According to r2SCAN+rVV10, a (010)-oriented Ag2HgGeSe3S surface [Pmn21, No. 31] has a surface energy of 0.27 J/m2.
At the DFT-r2SCAN level, a (102)-oriented CeCuAsH surface [P4/nmm, No. 129] shows a surface energy of 0.94 J/m2.
At the DFT-r2SCAN level, a (10-10)-oriented Er5Si3 surface [P63/mcm, No. 193] shows a surface energy of 1.47 J/m2.
At the r2SCAN+rVV10 level, a (001)-oriented Na2Nb5O9 surface [P4/mmm, No. 123] shows a surface energy of 1.19 J/m2.
At the DFT-r2SCAN level, the (001) surface of LaCuOTe [P4/nmm] shows a surface energy of 0.67 J/m2.
According to DFT-r2SCAN, the (102) surface of Rb2AgIn7 [P-4m2] has a surface energy of 0.46 J/m2.
According to DFT-r2SCAN, a (11-1)-oriented Ba6RhAu3 surface [P21/c, No. 14] has a surface energy of 0.45 J/m2.
At the DFT-r2SCAN level, a (01-12)-oriented LaIr3 surface [R-3m, No. 166] shows a surface energy of 1.90 J/m2.
At the DFT-r2SCAN level, a (10-14)-oriented BaCu4As2 surface [R-3m, No. 166] shows a surface energy of 0.66 J/m2.
At the DFT-r2SCAN level, a (001)-oriented Ta4W3 surface [I4/mmm, No. 139] shows a surface energy of 3.18 J/m2.
At the DFT-r2SCAN level, a (110)-oriented Sc4Sb3 surface [I-43d, No. 220] shows a surface energy of 1.04 J/m2.
At the DFT-r2SCAN level, a (112)-oriented UMgPd6 surface [P4/mmm, No. 123] shows a surface energy of 1.42 J/m2.
According to DFT-r2SCAN, a (010)-oriented NaSi2N3 surface [Cmc21, No. 36] has a surface energy of 1.86 J/m2.
At the DFT-r2SCAN level, the (121) surface of RaSr7Cu16Si8Se32 [I222] shows a surface energy of 0.37 J/m2.
According to DFT-r2SCAN, a (100)-oriented Cs10TaAsS8Cl4 surface [Imm2, No. 44] has a surface energy of 0.23 J/m2.
According to DFT (LDA), the (10-12) surface of BaAuGa [P63/mmc] (remark: perhaps lowered by a distortion) has a surface energy of 0.58 J/m2.
According to RPBE, a (010)-oriented RhBiSb surface [P21/c, No. 14] has a surface energy of 0.62 J/m2.
At the DFT-r2SCAN level, a (02-21)-oriented HfSn15S32 surface [R-3m, No. 166] shows a surface energy of 0.37 J/m2.
At the DFT-r2SCAN level, a (112)-oriented CaPtSi3 surface [I4mm, No. 107] shows a surface energy of 1.08 J/m2.
At the DFT-r2SCAN level, a (100)-oriented Nb6IrGa surface [Pm-3, No. 200] shows a surface energy of 2.40 J/m2.
At the DFT-r2SCAN level, a (110)-oriented Y15PdAu16 surface [Fm-3m, No. 225] shows a surface energy of 1.02 J/m2.
At the r2SCAN+rVV10 level, a (100)-oriented Sc3OsC4 surface [Immm, No. 71] shows a surface energy of 2.57 J/m2.
At the DFT-r2SCAN level, a (201)-oriented Fe8Co2Ga surface [C2/m, No. 12] shows a surface energy of 2.37 J/m2.
At the DFT-r2SCAN level, a (110)-oriented CuAu-ordered InAlAs2 surface shows a surface energy of 0.92 J/m2.